r2SCAN meta-GGA gives an O atom (neighbours Ga at 1.85 Å (which has 4 O), Ga at 1.88 Å (3 O), In at 2.37 Å (6 O), In at 2.62 Å (6 O); 3.55 Å from the defect) at an O vacancy holding one H (charge 0; as H on metal; the missing O was bonded to 3 Ga; nearest metals Ga at 1.7 Å, Ga at 1.9 Å, Ga at 2.2 Å, Ga at 3.0 Å and Zn at 3.4 Å) in a-InGaZnO₄ (cooling rate 3 K/ps) (remark: a learned potential made the glass; this form is never the stable one in HSE06) a spin-up minus spin-down s-electron count in the atomic PAW sphere of 0.005 electrons and a l = 1 projected spin population in the atom's PAW augmentation sphere of 0.058 electrons.